DFT-r2SCAN gives a Mg substitutional on La (Mg<sub>La</sub>) in CuLaO<sub>3</sub> (R-3c) (1 in 8) an electronic density of states near the Fermi level (within about 0.4 eV) of 0.239 states/eV per atom.
DFT-r2SCAN predicts that a C substitutional on N (C<sub>N</sub>) (site 2 of 4) in Mo<sub>3</sub>N<sub>4</sub>Ta<sub>2</sub>W (P4mm) (1 in 16) has an electronic density of states near the Fermi level (within about 0.4 eV) of 0.285 states/eV per atom.
DFT-r2SCAN predicts that Al<sub>3</sub>Cr<sub>2</sub> (P4<sub>1</sub>32) has an electronic density of states near the Fermi level (within about 0.4 eV) of 0.716 states/eV per atom.
HISS gives a neutral Al-on-Co antisite (site 1 of 2) in Ru2Co3NiAl6 (Pmmm) (24-atom cell) an electronic density of states near the Fermi level (within about 0.4 eV) of 0.200 states/eV per atom, a spin polarization around the Fermi energy of 5.87 %, a net spin magnetization integrated over the cell of 5.103 μB and a maximum spin magnetic moment on a single atom of 1.555 μB.
DFT-HSE06 predicts that a La substitutional on Y (La<sub>Y</sub>) in Mg<sub>2</sub>Pd<sub>3</sub>Y (P4/mmm) (1 in 4) has an electronic density of states near the Fermi level (within about 0.4 eV) of 0.373 states/eV per atom.
TM gives Cd substituting for Mg in MgCuIn4 (I4/mcm) (1 in 4) an electronic density of states near the Fermi level (within about 0.4 eV) of 0.311 states/eV per atom.
r²SCAN+rVV10 gives a neutral Au-site vacancy (V<sub>Au</sub>) (site 2 of 5) in Au<sub>14</sub>MgMn (P4/mmm) (32-atom cell) an electronic density of states near the Fermi level (within about 0.4 eV) of 0.312 states/eV per atom, a spin polarization around the Fermi energy of -7.98 %, a net spin magnetization integrated over the cell of 9.374 μB and a maximum spin magnetic moment on a single atom of 4.482 μB.
DFT-PBEsol predicts that a neutral Nb vacancy in Ti2TaNbC4 (Pmmm) (32-atom cell) has an electronic density of states near the Fermi level (within about 0.4 eV) of 0.286 states/eV per atom.
DFT-r2SCAN gives a Mo substitutional on Pd (Mo<sub>Pd</sub>) in CsCl-type AlPd (1 in 16) an electronic density of states near the Fermi level (within about 0.4 eV) of 0.343 states/eV per atom.
DFT-r2SCAN gives a neutral V_Hf center in MgHfRh4Zn2 (P4/mmm) (32 atoms/cell) an electronic density of states near the Fermi level (within about 0.4 eV) of 0.516 states/eV per atom.
N12 predicts that a neutral He interstitial in Fe2AlGe (Pm-3m) (32-atom cell) has an electronic density of states near the Fermi level (within about 0.4 eV) of 0.797 states/eV per atom.
optB86b-vdW predicts that an Au substitutional on Cu (Au<sub>Cu</sub>) in CuMg<sub>6</sub>Pd<sub>2</sub> (P-3m1) (1 in 4) has an electronic density of states near the Fermi level (within about 0.4 eV) of 0.330 states/eV per atom.
DFT-PBEsol predicts that As<sub>2</sub>BaCrNi (I-4m2) has an electronic density of states near the Fermi level (within about 0.4 eV) of 0.586 states/eV per atom, a spin polarization around the Fermi energy of 29.86 % and a maximum spin magnetic moment on a single atom of 2.064 μB.
r²SCAN+SOC gives Al<sub>3</sub>La<sub>3</sub>PdSi<sub>2</sub> (P31m) an electronic density of states near the Fermi level (within about 0.4 eV) of 0.461 states/eV per atom.
r²SCAN+SOC predicts that SiTa<sub>2</sub> (I4/mcm) has an electronic density of states near the Fermi level (within about 0.4 eV) of 0.491 states/eV per atom.
GFN1-xTB (tight binding) predicts that P substituting for S (site 3 of 3) in Ti2Pt2S3Se5 (Pm) (1 in 6) has an electronic density of states near the Fermi level (within about 0.4 eV) of 1.126 states/eV per atom.
DFT-r2SCAN predicts that a neutral Mn-site vacancy (V<sub>Mn</sub>) in AsMnNb (P-62m) (27-atom cell) (remark: not the ground state) has an electronic density of states near the Fermi level (within about 0.4 eV) of 0.629 states/eV per atom, a spin polarization around the Fermi energy of 4.88 %, a net spin magnetization integrated over the cell of 27.6 μB and a maximum spin magnetic moment on a single atom of 3.540 μB.
DFT-PBEsol gives Ga<sub>3</sub>Mg<sub>3</sub>Zr<sub>2</sub> (Pmmm) an electronic density of states near the Fermi level (within about 0.4 eV) of 0.352 states/eV per atom.
DFT-PBEsol gives a neutral Sb-site vacancy (V<sub>Sb</sub>) (4-fold site) in AgLa<sub>2</sub>Pd<sub>4</sub>Sb<sub>3</sub> (P-4m2) (30-atom cell) an electronic density of states near the Fermi level (within about 0.4 eV) of 0.532 states/eV per atom.
DFT (LDA) gives Cu<sub>3</sub>MgO<sub>4</sub> (Cmmm) an electronic density of states near the Fermi level (within about 0.4 eV) of 0.424 states/eV per atom, a spin polarization around the Fermi energy of -16.91 % and a maximum spin magnetic moment on a single atom of 0.568 μB.
DFT-HSE06 gives the neutral H interstitial (H<sub>i</sub>) in BaCaInZn (F-43m) (32-atom cell) an electronic density of states near the Fermi level (within about 0.4 eV) of 0.568 states/eV per atom.
DFT-PBEsol predicts that a neutral Mg-site vacancy (V<sub>Mg</sub>) in MgNSc<sub>3</sub> (Pm-3m) (35-atom cell) has an electronic density of states near the Fermi level (within about 0.4 eV) of 0.906 states/eV per atom.
HISS gives a neutral Hf self-interstitial (Hf<sub>i</sub>) in HfTe<sub>2</sub> (P6<sub>3</sub>mc) (24-atom cell) an electronic density of states near the Fermi level (within about 0.4 eV) of 0.317 states/eV per atom.
DFT (LDA) predicts that MoSi<sub>2</sub>Zr<sub>2</sub> (P4/mbm) has an electronic density of states near the Fermi level (within about 0.4 eV) of 0.422 states/eV per atom.